Computed values

Crystal & Symmetry & Case & Theory & Result \\
\hline
MnFeNi & P3m1, No. 156 & - & DFT-PBE & density of states within about 0.2 eV of the Fermi energy 1.270 states/eV per atom; average Fermi velocity 2.799 10⁵ m/s \\
VTaSe$_4$ & Cmmm, No. 65 & -0.75% strain applied along the [001] axis & DFT-PBE & maximum distance from V to its first-shell neighbors 2.603 angstrom; avg. transverse strain ε$_T$ 0.218 % \\
RhAl & Pm-3m & on the lattice of NiAl & PBE+SOC & calculated E$_g$ 0.00 eV \\
CuIn & P4/mmm, No. 123 & optimized from a Cmmm geometry & DFT-r2SCAN & E$_f$ 0.13 eV atom⁻¹ \\
Rb$_3$CoF$_6$ (rubidium hexafluorocobaltate(III)) & I4/mmm, No. 139 & - & DFT-PBE & magnetic moment per atom 0.40 μ_B/atom \\
HfZr$_2$TaO$_8$ & C222, No. 21 & - & DFT (LDA) & calculated E$_g$ 0.00 eV \\
La2Zr2O7 & Fd-3m & +1% uniaxial strain along [111] & DFT-PBEsol & elastic strain energy 0.983 meV/atom; uniaxial stress (tension positive) 2.299 GPa \\
Li$_2$ScNbRh$_4$ & R$\bar{3}$m, No. 166 & - & DFT-PBE & E$_f$ -0.54 eV atom⁻¹ \\